## Cu2AlBS4 (I-4, No. 82), Mg substitutional on Al, under the most favorable growth conditions for the defect
r2SCAN with HSE06 band edges results
formation energy with Fermi level in mid gap: -0.08 eV

## PbSe (Cmcm), Se vacancy, in the growth that favours it most
r2SCAN+rVV10 with HSE06 band edges results
remark: further charges may be stable
formation energy with Fermi level in mid gap: 0.66 eV